Simulation summary

3.12 cat.% Ge-doped tetragonal Hf$_{0.5}$Zr$_{0.5}$O$_{2}$ (P42/nmc) with 1.56% uncompensated O vacancies per O site, stress-free, one quasi-random Zr16Hf15GeO63 cell / DFT (LDA) (remark: not checked against measurements; the tetragonal cell is distorted, and is tetragonal only on average) / shortest edge of the pseudocubic cell 5.026 Å / middle edge of the pseudocubic cell 5.031 Å / longest edge of the pseudocubic cell 5.120 Å
AlMe3 adsorbed on α-quartz SiO2(10-10) with 7.6 vicinal silanols per nm², coverage 0.76 per nm², intact / r2SCAN+rVV10 / deformation energy of the surface 0.35 eV / deformation energy of the adsorbate 0.26 eV / interaction energy of the deformed adsorbate and surface -1.76 eV / nonlocal dispersion term of the adsorption energy -0.31 eV
isolated neutral Re–Bi atom pair, lowest electronic state found, head-on collision, by centre-of-mass energy / scalar-relativistic PBE0 (remark: not checked against measurements; lacks spin-orbit coupling, which matters here) / distance of closest approach (at 1 eV) 2.088 Å / distance of closest approach (at 3 eV) 1.995 Å / distance of closest approach (at 10 eV) 1.820 Å / distance of closest approach (at 30 eV) 1.598 Å / distance of closest approach (at 100 eV) 1.305 Å
H_i close to the Si(001)–Si$_{3}$N$_{4}$ boundary, 1.0 Å into the Si from interface 1, bonded to 1 N at charge +1, bonded to 1 Si at charge -1 / hybrid DFT (HSE06) (remark: one site in one model; this method missed its lab check) / effective correlation energy U (charge 0) -0.65 eV
amorphous indium-gallium oxide (1:2 In:Ga), Ga atom (bonded to 4 O and 1 H; to 4 O without the defect; 1.94 Å from the defect) at interstitial H (charge -1; as H on metal; nearest metals In at 1.8 Å, Ga at 1.9 Å, Ga at 3.2 Å, In at 3.3 Å and Ga at 3.7 Å) / LAK on r2SCAN geometries (remark: such values missed their lab check; a learned potential made the glass; usually not the lowest form at this charge) / quadrupole coupling C_Q of ⁷¹Ga 12.2 MHz
monolayer MoS2, with one top S in 16 missing, etch step HBr(g) → Br (on 1 Mo) + H (on 2 Mo) (HBr splitting its H-Br bond, starting over Mo and S), 1.40 nm² cell / RPBE//r2SCAN+rVV10 (remark: not checked against measurements) / activation barrier (from the adsorbed state) 0.81 eV / transition-state energy (relative to the separated reactants) 0.94 eV / reverse barrier 0.29 eV / overall barrier (largest rise from any state to a later one) 0.94 eV
4H-SiC, O$_{\mathrm{i}}$–B$_{\mathrm{Si}}$, 4H polytype, charge 0, spin 1/2, on the hexagonal site of Si, about C1 symmetry, nucleus: Si with 4 C at 1.86 to 1.91 Å, 1.86 Å from the atom with the most spin / hybrid DFT (HSE06) (remark: the isotropic part lacks core polarization) / isotropic ²⁹Si hyperfine coupling a 23.4 MHz / axial ²⁹Si hyperfine coupling b (A∥ = a + 2b) 0.70 MHz
clean Co(0001), Cl atom (bonded to Hf, and to 2 Co of the surface; one of 2 alike) of intact adsorbed HfCl4, coverage 1.19 per nm² / r2SCAN on r2SCAN+rVV10 geometries / Bader charge of Cl (ground state) -0.63 e / Bader charge of Cl (with the core hole, counting its charge) -0.05 e / adsorbate's gain of Bader electrons with the core hole (which overstates the charge transfer) 0.58 / range of the initial-state Cl 2p3/2 shifts over the like atoms (highest less lowest) 0.14 eV